Computed values

SrSc2S4 (space group Pnma), at 300 K by r2SCAN -> frequency below which phonons contribute 50% of κL 67 cm-1, frequency below which phonons contribute 90% of κL 183 cm-1
HfGeTe4 (space group Cmc21), at T = 300 K by r²SCAN+rVV10 -> frequency below which phonons contribute 50% of κL 31 cm-1, frequency below which phonons contribute 90% of κL 72 cm-1
Ca11Fe2N10 (space group Cm), at T = 600 K by r2SCAN -> frequency below which phonons contribute 50% of κL 58 cm-1, frequency below which phonons contribute 90% of κL 199 cm-1
beta-CrO(OH) (space group Pmn21), at T = 300 K by r²SCAN+U -> frequency below which phonons contribute 50% of κL 137 cm-1, frequency below which phonons contribute 90% of κL 238 cm-1
Gd7YO12 (space group I212121), at T = 600 K by r2SCAN -> frequency below which phonons contribute 50% of κL 45 cm-1, frequency below which phonons contribute 90% of κL 94 cm-1
Sr2YFeO5 (space group Cmc21), at T = 600 K by r²SCAN+U -> frequency below which phonons contribute 50% of κL 64 cm-1, frequency below which phonons contribute 90% of κL 225 cm-1
Ca2LaNbO6 (space group Pc), at 300 K by r2SCAN -> frequency below which phonons contribute 50% of κL 52 cm-1, frequency below which phonons contribute 90% of κL 276 cm-1
wurtzite ZnO (space group P63mc), at 300 K by r2SCAN -> frequency below which phonons contribute 50% of κL 74 cm-1, frequency below which phonons contribute 90% of κL 158 cm-1
Dy3NiGaS7 (space group P63), at T = 300 K by r2SCAN -> frequency below which phonons contribute 50% of κL 35 cm-1, frequency below which phonons contribute 90% of κL 85 cm-1
AuGeSiP3 (space group Cm), at T = 600 K by r2SCAN -> frequency below which phonons contribute 50% of κL 35 cm-1, frequency below which phonons contribute 90% of κL 152 cm-1
B2 CsI, at T = 300 K by r²SCAN+rVV10 -> frequency below which phonons contribute 50% of κL 40 cm-1, frequency below which phonons contribute 90% of κL 60 cm-1
Ba2CuTeO6 (space group I4/mmm), at T = 600 K by r2SCAN -> frequency below which phonons contribute 50% of κL 78 cm-1, frequency below which phonons contribute 90% of κL 348 cm-1
CsScGeS3 (space group P21/m), at T = 600 K by r²SCAN+rVV10 -> frequency below which phonons contribute 50% of κL 48 cm-1, frequency below which phonons contribute 90% of κL 189 cm-1
L12 MnPt3 (space group Pm-3m), at T = 600 K by r2SCAN -> frequency below which phonons contribute 50% of κL 64 cm-1, frequency below which phonons contribute 90% of κL 139 cm-1
RbPd2O3 (space group R-3m), at 300 K by r2SCAN -> frequency below which phonons contribute 50% of κL 95 cm-1, frequency below which phonons contribute 90% of κL 267 cm-1
Ni2TiO4 (space group Fd-3m), at T = 600 K by r²SCAN+U -> frequency below which phonons contribute 50% of κL 75 cm-1, frequency below which phonons contribute 90% of κL 204 cm-1
Cs3Ac3ThSe8 (space group R-3m), at T = 300 K by r²SCAN+rVV10 -> frequency below which phonons contribute 50% of κL 27 cm-1, frequency below which phonons contribute 90% of κL 78 cm-1
VO2 (space group Pnma), at T = 300 K by r²SCAN+U -> frequency below which phonons contribute 50% of κL 82 cm-1, frequency below which phonons contribute 90% of κL 293 cm-1
RbSm3F10 (space group Fm-3m), at T = 600 K by r2SCAN -> frequency below which phonons contribute 50% of κL 45 cm-1, frequency below which phonons contribute 90% of κL 130 cm-1
FeVO4 (space group Cmcm), at 600 K by r²SCAN+U -> frequency below which phonons contribute 50% of κL 84 cm-1, frequency below which phonons contribute 90% of κL 291 cm-1
MoF3 (space group R-3c), at T = 300 K by r²SCAN+U -> frequency below which phonons contribute 50% of κL 65 cm-1, frequency below which phonons contribute 90% of κL 179 cm-1
Co2GeO3 (space group P-1), at 600 K by r²SCAN+U -> frequency below which phonons contribute 50% of κL 51 cm-1, frequency below which phonons contribute 90% of κL 166 cm-1
SrCaCdP2 (space group Cmc21), at T = 300 K by r²SCAN+rVV10 -> frequency below which phonons contribute 50% of κL 44 cm-1, frequency below which phonons contribute 90% of κL 119 cm-1
BaMg(SO4)2 (space group R-3), at 600 K by r2SCAN -> frequency below which phonons contribute 50% of κL 57 cm-1, frequency below which phonons contribute 90% of κL 195 cm-1